Computed values

With HSE, we obtain for the (100) surface of MgTe3 (P-421m) (7.8 Å film) (remark: doubtful: the cells may differ in a second way, such as a distortion that only some of them made, so their differences needn't come from the stated change) an E_vac − E_CBM of 4.41 eV.

With r²SCAN, we obtain for the (111) surface of Cu (Fm-3m) (4.2 Å film) a work function of 4.73 eV. In experiments on it, the work function is 4.9 eV (single crystal, (111) face, photoemission).

Calculations on a neutral hydrogen interstitial in Fe (I4/mmm, No. 139) (32-atom host supercell, chemical potentials taken from the elemental phases) with GGA-PBE yield an E_form of 0.19 eV.

Calculations on SnGeO4 (P2) with r²SCAN yield a D_calc of 4.365 g cm⁻³, a mean nearest-neighbour (NN) spacing of 1.795 Å, a lattice constant a of 5.117 Å, a lattice parameter b of 5.749 Å, a c lattice constant of 9.919 Å and an angle β between the conventional lattice vectors a and c of 93.04 degrees.